We ran LAK on r²SCAN geometries on a Ga atom (bonded to 5 O; to 4 O without the defect; 3.58 Å from the defect) at an O vacancy (charge +2; the missing O was bonded to 2 Ga and 1 Zn; nearest metals Ga at 2.0 Å, Ga at 2.1 Å, Zn at 2.5 Å, Ga at 3.6 Å and Zn at 3.7 Å) in amorphous Ga-Zn oxide (Ga:Zn = 5:1) (remark: such values missed their lab check; a learned potential made the glass) and found that its ⁷¹Ga C_Q is 8.8 MHz. When a Ga atom (neighbours O at 1.86, 1.87 and 1.88 Å; H at 1.58 Å; nearest metal Ga at 3.03 Å; 1.58 Å from the defect) at an O vacancy holding one H (charge -1; as H on metal; the missing O was bonded to 1 In and 2 Ga; nearest metals Ga at 1.8 Å, Ga at 2.0 Å, In at 2.5 Å, Zn at 3.3 Å and Ga at 3.4 Å) in amorphous phase of In-Ga-Zn-O with 1:4:1 cation stoichiometry is calculated with r2SCAN (remark: such values missed their lab check; a learned potential made the glass; it may ionize in a larger cell; metals trap two of the electrons, and in HSE06 such forms are almost never as stable as charge +1), the ⁷¹Ga C_Q is 21.4 MHz and the quadrupole asymmetry parameter η is 0.31.